SiO2 on Si0.75Ge0.25(001) pseudomorphic to Si, Si dangling bond (backed by two Si and one Ge, a model of the Pb1 centre) near the interface, 1.0 Å into the Si0.75Ge0.25 from interface 1, total charge 0, reaction: Si-H + HF → Si-F + H2 by r2SCAN+rVV10 (remark: one path at one site in one model; the products have a lower arrangement; not checked against measurements) -> final-state energy EFS measured from the neutral passivated site and gas-phase HF at infinite separation -0.24 eV